1. amorphous form of Ga$_2$O$_3$, O atom (bonded to 3 Ga at 1.83 to 1.98 Å), defect-free, melt-quenched sample 7: r2SCAN with semicore states (remark: such values missed their lab check; a learned potential made the glass) C_Q (e²qQ/h) of ¹⁷O 4.84 MHz
2. Si(001)/SiO$_2$/HfO$_2$ stack, Si on Hf's site (charge 0; 1.9 Å into the amorphous HfO2 from the SiO2/HfO2 interface nearest the channel's lower face; nearest its centre are Si at 0.0 Å, O at 1.6 Å and O at 1.6 Å) in a stack: PBEsol on HSE06 geometries (remark: atoms' shifts narrowly missed their lab check; one small model of the interface; includes a wider rearrangement of the stack) initial-state O 1s BE with the defect minus that without it, for one atom 3.2 Å from the defect center -0.12 eV, initial-state O 1s BE with the defect minus that without it, for one atom 3.3 Å from the defect center -0.93 eV, defect-induced O 1s core-level binding energy shift (initial-state approximation, single atom at 3.4 Å from the defect centre, lower-valued of 2 groups there) 0.10 eV, defect-induced O 1s XPS binding energy shift in the initial-state approximation for the one atom of the higher-valued of 2 types located 3.4 Å from the center of the defect 0.24 eV, initial-state Hf 4f BE with the defect minus that without it, for one atom 3.5 Å from the defect center 0.11 eV, initial-state Hf 4f BE with the defect minus that without it, for one atom 3.6 Å from the defect center 0.09 eV
3. amorphous form of In$_2$O$_3$, In atom (bonded to 6 O; 3.30 Å from the defect) at an O vacancy holding one H (charge +1; as H on metal; the missing O was bonded to 4 In; nearest metals In at 2.3 Å, In at 2.4 Å, In at 2.5 Å, In at 2.5 Å and In at 3.0 Å): r2SCAN (remark: not checked against measurements; a learned potential made the glass; without the cell's charged background, about 0.2 eV higher per unit of positive charge; with the core hole its sign may differ) initial-state chemical shift of the In 1s binding energy from its mean in the defect-free film 0.02 eV, initial-state chemical shift of the In 1s XPS binding energy from the same atom's defect-free value -0.10 eV
4. α-cristobalite SiO2(101) with 4.9 single silanols per nm², band of the Si-O stretch of OH bonded to Si (the higher in wavenumber of 2 such; one mode per cell) at the reacting site after the step O-Hf(C5H5)2Cl* + H2O → O-Hf(C5H5)2(OH)* + HCl (earlier: HfCp2Cl2 binds at O-H and loses Cl as HCl), 1.6 nm² cell: PBEsol (remark: such values missed their lab check in r2SCAN+rVV10; another conformer than in r2SCAN+rVV10; the product may have lower forms) harm. freq. 980 cm^-1
5. amorphous In-Ga oxide (In:Ga = 1:1), O atom (bonded to 1 In and 2 Ga; 3.42 Å from the defect) at an O vacancy (charge 0; the missing O was bonded to 1 In and 2 Ga; nearest metals Ga at 1.5 Å, In at 1.6 Å, Ga at 2.6 Å, Ga at 3.3 Å and In at 3.4 Å): LAK on r2SCAN geometries (remark: such values missed their lab check; a learned potential made the glass) C_Q (e²qQ/h) of ¹⁷O 2.64 MHz
6. cyclo[CH(SiI$_2$)CHCHCHCH](ads) → Cp(ads) + SiI$_2$(ads) on Si-terminated ZrSi$_2$(021), axes c < a < b: r2SCAN+rVV10//rev-vdW-DF2 (remark: the same calculation in rev-vdW-DF2 missed its lab check; the barrier may be far too high, as the top wasn't joined to the reactant; no saddle, as the path falls straight to the products) proposed-path barrier height above the adsorbed initial state 0.40 eV
7. B-Nb$_2$O$_5$, Co$_{i}$: DD-RSH-CAM (remark: a lower state may be missing; this method missed its lab check on levels) ZPL of the conduction-band-to-defect transition (initial charge state +3) 2.79 eV, relaxation energy for electron capture in charge state +3 1.01 eV, mean phonon energy ħω for electron capture at q = +3 77 meV, lower bound on the electron–phonon coupling strength (Huang–Rhys S) for electron capture at defect charge +3 13.2, classical electron capture barrier for charge state +3 0.78 eV, emission peak energy for radiative electron capture in charge state +3 1.78 eV
8. amorphous In-Ga-Zn oxide (In:Ga:Zn = 1:4:1), Ga atom (bonded to 4 O; 3.72 Å from the defect) at an O vacancy holding one H (charge -1; as H on metal; the missing O was bonded to 1 In, 2 Ga and 1 Zn; nearest metals Ga at 1.7 Å, Zn at 2.1 Å, In at 2.3 Å, Ga at 2.6 Å and Ga at 3.4 Å): LAK on r2SCAN geometries (remark: such values missed their lab check; a learned potential made the glass; metals trap two of the electrons, and in HSE06 such forms are almost never as stable as charge +1; includes a lasting rearrangement of the glass) gallium-71 quadrupolar coupling C_Q -18.7 MHz
9. the aqueous cleavage of the Si-O bond of Si(OSiH3)(OH)2-OH (a cluster model of SiO2) by HF with HCl, 3 further explicit waters, etchant at 1 mol/L, its parts already together, associative path: PBE0-D3(BJ)/SMD//B3LYP-D4 (remark: this method missed its lab check) reactant-complex free energy at 25 °C, referenced to the free reactants 10.0 kJ/mol, Gibbs free energy of the first transition state (Si-F bond formation and 3 H transfers) relative to the separated reactants at 25 °C 60.6 kJ/mol, G(first intermediate, adduct) − G(separated reactants) at 25 °C 24.0 kJ/mol, second-intermediate free energy referenced to the free reactants (adduct, 25 °C) 22.2 kJ/mol, ΔG$_{TS2}$ relative to the free reactants (Si-O breaking, T = 25 °C) 27.3 kJ/mol, Gibbs free energy of the product complex relative to the separated reactants at 25 °C -12.7 kJ/mol
10. CH$_3$(ads) on Mo(110) with an initial acetylacetonate coverage of 2.3 per nm², 1.75 nm² cell, acac: acetylacetonate: RPBE//rev-vdW-DF2 (remark: the same calculation in rev-vdW-DF2 missed its lab check on clean surfaces; the layer has a lower arrangement that the search missed) surface binding energy of the adsorbate, E$_b$ (negative if bound) -1.79 eV
11. Cu at the Σ3(111)[1-10] symmetric tilt CTB of fcc Al, replacing Al, 2.89 solute atoms per nm²: r2SCAN (remark: the solute's site lies off the boundary plane) minimum Cu-Al distance 2.76 angstrom, dilation normal to the GB plane relative to the clean GB -0.03 angstrom
12. SiC (F-43m), constant hydrostatic P = 4 GPa, tension ∥ [100], other σ$_{ij}$ relaxed, σ and ε referenced to the state under P alone: r2SCAN transverse strain along [010] at 15% tensile strain -2.4 %, transverse strain along [010] at 17.5% tensile strain -2.5 %, transverse strain along [010] at 20% tensile strain -2.6 %, transverse strain along [010] at 22.5% tensile strain -2.6 %, transverse strain along [010] at 25% tensile strain -2.5 %, transverse strain along [010] at 27.5% tensile strain -2.4 %
13. cleavage of Co(CH$_2$CHCH$_2$)(CO)$_3$* into Co(CH$_2$CHCH)(CO)$_3$* + H* on a CoSi$_2$(111) slab terminated by Si and pre-covered by 2.7 N(CH$_3$)$_2$ per nm², lateral cell area: 1.49 nm²: RPBE//rev-vdW-DF2 (remark: the reactant is unbound in this method, so this means little) activation barrier relative to the adsorbed reactant 1.04 eV
14. hydroxylated monoclinic HfO$_2$(-111) surface bearing 2.3 terminal OH and 2.3 bridging OH per nm², reaction O-Mg(C5H5)* + H2O → O-Mg(OH)* + CpH (co-reactant's ligand exchange; following O-H* + MgCp2 → O-Mg(C5H5)* + CpH; the grafted Mg is bonded to two O and one OH of the surface), lateral cell size 1.31 nm²: r2SCAN+rVV10 (remark: this method missed its lab check on barriers; a higher saddle may lie on the way; the barrier may be largely the molecule's release from another site; the saddle covers only a later part of the step; the saddle covers only part of the step) activation barrier for the reverse reaction, starting from the adsorbed products 0.53 eV
15. Cu_4 on NH-terminated TiN(111), NH filling every site of the next N layer, no chemical reaction with the support: RPBE (remark: the same calculation in r2SCAN+rVV10 missed its lab check; another search's cluster is lower in this method; rests on an intact structure that is metastable against reacting with the surface; an idealized termination) energy of the heaped or upright form relative to the flat-lying form -1.96 eV
16. H-free a-SiO_xC_y with 9 at.% C (cell composition Si$_{42}$C$_{10}$O$_{64}$), reaction Si-C + HCl → Si-Cl + H-C of one molecule with one Si-C bond, at one 1.88 Å bond picked for a low transition state, with the attacked Si bonded to 2 O and 2 C, and the leaving C to 4 Si at angles of 87°, 109° and 139° to the bond, before the molecule comes: r2SCAN+rVV10 (remark: the glass is a bond-switching model) q$_{Bader}$(attacked Si) 3.02 e, leaving C Bader charge -2.75 e
17. the reaction cyclo[CCCH2CCHCHCHCH]* → CH2CCHCHCHCHCC* on Al/Cu-terminated θ-CuAl2(101): rev-vdW-DF2 C···C distance in the TS, breaking bond 2.44 angstrom, imaginary frequency of the transition state (magnitude, rigid slab) 221 cm^-1, net Bader charge of the adsorbate at the transition state -1.80 e, ZPE correction to the forward barrier -0.09 eV
18. bare Cu(111) slab, Si atom (bonded to 3 H and N, and to 2 Cu of the surface) of intact adsorbed SiH3(NEt2), adsorbate coverage of 1.14 per nm²: PBEsol ΔSCF on r2SCAN+rVV10 geometries (remark: its lab check passed, but had no case like this) BE(Si 2p3/2) relative to the Fermi edge with single-line experimental calibration 100.57 eV
19. Ce-doped cubic SrTiO$_3$ (Pm-3m) with 6.25% of the Sr sites substituted (1.0×10²¹ cm⁻³), host at its undoped r2SCAN lattice constants, with an ordered array of neutral impurities: r2SCAN (remark: the same calculation in HSE06 missed its lab check; forms that distort the whole host were lower) spin–orbit coupling (SOC) correction to the optical mass for rigid-band filling of the pure host to the same electron density 1 %
20. bare (10-10) face of AlN, C atom (bonded to O and Mo; C-O 1.21 Å, C-Mo 1.95 Å; one of 2 alike) of intact adsorbed Mo(CO)6, adsorbate coverage of 1.08 per nm²: r2SCAN ΔSCF on r2SCAN+rVV10 geometries (remark: its lab check passed, but had no case like this; a bond of the surface opens) E$_B$(C 1s) (adsorbate-free surface E$_{vac}$ = 0, calibrated to one experimental line) 290.68 eV
21. InGaZnO$_4$ (P2/m), O$_{i}$–Hf$_{In}$ pair, ordered cation arrangement, at the In site with 6 O nearest neighbours, mean distance 2.19 Å, net magnetization 1 μB in charge state +2 and 0 μB in charge state +1: HISS (remark: such barriers missed their lab check, and real ones can be far lower) classical electron-capture energy barrier from the crossing of the configuration-coordinate curves, initial charge +2 0.27 eV, Marcus activation energy for electron capture by the defect in charge state +2 0.34 eV, classical hole-capture energy barrier from the crossing of the configuration-coordinate curves, initial charge +1 0.05 eV, Marcus-theory energy barrier to hole capture, initial charge +1 0.06 eV
22. Sc-terminated ScSi(010) slab with I substituted at one Sc site 2.6 Å below the surface, cell axes ordered c < a < b: rev-vdW-DF2 (remark: this method missed its lab check on pure metals) E$_f$(I_Sc) vs. HI(g) − 0.5 H$_2$(g) and solid Sc 3.75 eV
23. an extra Ge atom in amorphous ZrO2, mean over cells' lowest sites: r2SCAN (remark: not checked against measurements; a learned potential made the glass; charge or spin leaves the guest in some cells) transition level ε(2+/0) measured from the VBM 3.16 eV
24. β-Si3N4(0001) with 6.0 F and 6.0 NH per nm², ligand transfer F* + SOCl2 → Cl* + SOFCl, which hands Cl to a top Si atom (originally bonded to 3 N and 1 F), 1.50 nm² cell: ωB97M-V//r2SCAN+rVV10 (remark: r2SCAN+rVV10 missed its lab check on barriers; a lower path may exist) intrinsic barrier from the adsorbed state 2.86 eV, TS energy relative to separated reactants 2.35 eV, reverse activation barrier relative to the adsorbed products 2.21 eV, highest overall barrier between any state and a later state, with the desorption step counted 2.86 eV
25. excess nitrogen atom in a-Ru$_{72}$B$_{28}$, ensemble average over cells: r2SCAN on a learned potential's geometries (remark: a learned potential made the glass; too high, as those sites weren't relaxed in DFT) median site energy of the other sites relative to the most stable site 1.64 eV
26. gaseous HfCpMe3, name: (cyclopentadienyl)trimethylhafnium: binary-encounter-Bethe (BEB) theory on G0W0 levels//ωB97X-D3(BJ) (remark: not checked against measurements) total ionisation cross section σ$_{ion}$ for 10 eV electrons 0.440 Å², total ionisation cross section σ$_{ion}$ for 12 eV electrons 2.03 Å², total ionisation cross section σ$_{ion}$ for 15 eV electrons 5.25 Å², total ionisation cross section σ$_{ion}$ for 20 eV electrons 11.4 Å², total ionisation cross section σ$_{ion}$ for 30 eV electrons 19.9 Å², total ionisation cross section σ$_{ion}$ for 50 eV electrons 26.2 Å²
27. a regular Si-O bond near the interface of monoclinic HfO2(001) on amorphous SiO2, 0.6 Å into the amorphous SiO2 from interface 1, total charge 0, reaction: Si-O + NH3 → Si-NH2 + H-O: r2SCAN + harmonic transition-state theory (remark: one path at one site in one model; the bonds that change differ from those named; more than one step, with one saddle converged; only H's modes are counted, with one too many at the saddle; no tunnelling; not checked against measurements) forward-rate isotope ratio, H over D, at T = 125 °C 2.5, forward-rate isotope ratio, H over D, at T = 400 °C 1.6, reverse-rate isotope ratio, H over D, at T = 125 °C 1.8, reverse-rate isotope ratio, H over D, at T = 400 °C 1.4
28. elementary step BH$_2$OC(CH$_3$)(CHC(CH$_3$)(O))(ads) → acac(ads) + BH$_2$(ads) on the Co(0001) surface, acac: acetylacetonate: harmonic transition-state theory on optB88-vdW//rev-vdW-DF2 (remark: the same calculation in rev-vdW-DF2 missed its lab check on barriers; a lower, chelated state may have been missed) log₁₀ of the forward rate constant k$_f$ (s⁻¹) at 200 °C 4.9, log₁₀ of the forward rate constant k$_f$ (s⁻¹) at 300 °C 6.4, log₁₀ of the forward rate constant k$_f$ (s⁻¹) at 400 °C 7.4
29. reaction HCOOH* → HCO* + OH* on Rh(211) precovered with 1.7 hfac per nm², 1.78 nm² cell, hfac: hexafluoroacetylacetonate: rev-vdW-DF2 (remark: not checked against measurements; the layer has a lower arrangement that the search missed; the search may have missed a lower arrangement of the layer) reaction energy at infinite separation of the adsorbed species -0.49 eV
30. 2H-WS2 (P63/mmc), vacancy of S next to interstitial H, 2H polytype, at the measured lattice, charge -1, C3v symmetry, local vibrational mode: the 2nd highest of 2, 2-fold degenerate: r2SCAN (remark: the ground state's spin is unsure) harm. freq. 498 cm^-1, harmonic frequency from the reduced set of displacements used to compare functionals 500 cm^-1
31. amorphous Ta$_2$O$_5$ with 4.7 OH groups/nm², intact adsorbed MoO2Cl2, adsorbate coverage of 0.79 per nm²: r2SCAN on r2SCAN+rVV10 geometries (remark: one small patch, and a learned potential made the glass; the surface is metastable, as it has a lower form) E$_{vac}$(with adsorbate) − E$_{vac}$(without adsorbate) 1.14 eV
32. gaseous PH2(NEt2), name: (diethylamino)phosphine: G0W0@ωB97X-D3(BJ)//ωB97X-D3(BJ) BE of occupied level 7 (levels counted from the highest, degeneracies grouped) 13.3 eV, BE of occupied level 8 (levels counted from the highest, degeneracies grouped) 13.9 eV, BE of occupied level 9 (levels counted from the highest, degeneracies grouped) 14.7 eV, BE of occupied level 10 (levels counted from the highest, degeneracies grouped) 15.8 eV, BE of occupied level 11 (levels counted from the highest, degeneracies grouped) 16.4 eV, BE of occupied level 12 (levels counted from the highest, degeneracies grouped) 18.4 eV